Simulation summary

Compound; System; Functional; Remark; out-of-plane IR intensity per cell [km/mol]
α-cristobalite SiO2(101) with a single-silanol density of 4.9 nm⁻²; band of the Si-H stretch of SiH3 bonded to O (2 modes per cell) at the reacting site after the step Hf-O-H* + SiH3(NiPr2) → Hf-O-SiH3* + HNiPr2 (earlier: HfCl4 binds at O-H and loses Cl as HCl, then H2O replaces the grafted group's Cl with OH, releasing HCl (three times)), computational cell 1.6 nm² in area; rev-vdW-DF2; "not checked against measurements; the product may have lower forms"; 54
otherwise H-passivated (110) surface of Si; band of the Ge-H stretch of GeH bonded to two Ge (one mode per cell) at the reacting site after the step GeH3* → GeH* + H2(g) (at two bonded surface atoms (Ge-GeH3 and Ge-H)), computational cell 1.3 nm² in area; PBEsol; "not checked against measurements; the product may have lower forms"; 5.7